First-principles data

Formula & Symmetry & Theory & Mean free-carrier plasma frequency ω_pl [eV] \\
\hline
trigonal Ge2Sb2Te5 & - & r²SCAN+rVV10, from the Fermi surface & 0.67 \\
HfTiIr6 & P4/mmm & r²SCAN, from the Fermi surface & 5.57 \\
GeTe2 & P-3m1 & r²SCAN+D4, from the Fermi surface & 8.10 \\
As2NaTc3 & C2/m & r²SCAN, from the Fermi surface & 3.23 \\
AuPt2Zn4 & R-3m & r²SCAN, from the Fermi surface & 6.54 \\
gamma-MoC & P-6m2 & r²SCAN, from the Fermi surface & 4.23 \\
Te3Ti & P21/m & r²SCAN+rVV10, from the Fermi surface & 3.65 \\
Sc2BiSe & R-3m & r²SCAN, from the Fermi surface & 3.64 \\
C15 Rh2Sr & - & r²SCAN, from the Fermi surface & 4.38 \\
hexagonal BaZrSe3 & P63/mmc & r²SCAN+rVV10, from the Fermi surface & 0.39 \\
Co2PbZr2 & Cmmm & r²SCAN, from the Fermi surface & 3.21 \\
shandite-type Ni3Sn2S2 & R-3m & r²SCAN, from the Fermi surface & 3.26 \\
Zr2NiGe2 & C2/m & r²SCAN, from the Fermi surface & 2.62 \\
TiAsTe & Immm & r²SCAN+rVV10, from the Fermi surface & 1.57 \\
Cu6KP2 & P4/mmm & r²SCAN, from the Fermi surface & 4.61 \\
Ag2CdLi & Pmmn & r²SCAN, from the Fermi surface & 7.28 \\
BaPd2Sc & Pmmn & r²SCAN+rVV10, from the Fermi surface & 3.11 \\
Ge2Os & C2/m & r²SCAN, from the Fermi surface & 0.77 \\
famatinite-type AsCu3Se4 & - & r²SCAN+rVV10, from the Fermi surface & 1.89 \\
In2Sn3Bi2 & Pnnm & r²SCAN+rVV10, from the Fermi surface & 5.16 \\
Ta2Se3 & P21/m & r²SCAN+rVV10, from the Fermi surface & 2.12 \\
B2CrMo2 & P4/mbm & r²SCAN, from the Fermi surface & 3.05 \\
BaLaCu10 & Pmmm & r²SCAN, from the Fermi surface & 4.23 \\
B2C4OTh4 & C2/m & r²SCAN, from the Fermi surface & 2.11 \\